MoCrS₄ (space group No. 187) by r²SCAN+rVV10 (remark: doubtful: the gap is so narrow that the bands may be inverted) -> harmonic mean of the directional hole effective masses 1.129 m_e
Ge₂STe (space group No. 8), -1% biaxial strain in the (100) plane by DFT-PBEsol (remark: doubtful) -> harmonic mean of the directional hole effective masses 0.087 m_e
InGaAl₂S₆ (space group No. 8) by DFT (LDA) (remark: doubtful) -> harmonic mean of the directional hole effective masses 0.841 m_e
InGa₆AlN₈ (space group No. 8), -1.5% uniaxial strain along [100] by DFT-PBEsol -> harmonic mean of the directional hole effective masses 0.558 m_e, energy difference ΔE with respect to the unstrained lattice 2.514 meV/atom, axial stress under uniaxial loading (tensile positive) -4.463 GPa
Bi₂BrICl₄, freestanding sheet, +0.5% biaxial strain in its plane by DFT-PBE -> harmonic mean of the directional hole effective masses 2.918 m_e
m-HfO₂ by DFT-PBEsol (remark: doubtful) -> harmonic mean of the directional hole effective masses 2.571 m_e
α-BaSnP₂O₈ by DFT-r2SCAN (remark: doubtful) -> harmonic mean of the directional hole effective masses 2.334 m_e
MgCd₃S₂Te₂ (space group No. 156), on the lattice of MgZn3S2Te2 by DFT-PBEsol -> harmonic mean of the directional hole effective masses 0.218 m_e
Zn₄S₂TeSe (space group No. 115) by DFT-PBEsol (remark: doubtful) -> harmonic mean of the directional hole effective masses 0.308 m_e
Sc₃AlO₆ (space group No. 146) by PW91 (remark: doubtful) -> harmonic mean of the directional hole effective masses 1.392 m_e
Ge₃Si₃N₈ (space group No. 174), +3% uniaxial strain along [0001], other dimensions held by DFT-PBEsol -> harmonic mean of the directional hole effective masses 1.198 m_e, axial stress under uniaxial loading (tensile positive) 12.94 GPa
Mg₂SnGeO₆ (space group No. 146) by revPBE+D3 -> harmonic mean of the directional hole effective masses 1.998 m_e
LuAl₃O₆ (space group No. 146) by WC -> harmonic mean of the directional hole effective masses 2.363 m_e
BiAlO₃ (space group No. 160), +1.5% uniaxial strain along [11-20] by PW91 -> harmonic mean of the directional hole effective masses 1.415 m_e, energy difference ΔE with respect to the unstrained lattice 1.126 meV/atom, axial stress under uniaxial loading (tensile positive) 2.295 GPa
Ga₃P₂As (space group No. 8) by DFT (LDA) -> harmonic mean of the directional hole effective masses 0.197 m_e
ScAl3N4 (space group P3m1) by DFT-PBEsol -> harmonic mean of the directional hole effective masses 1.334 m_e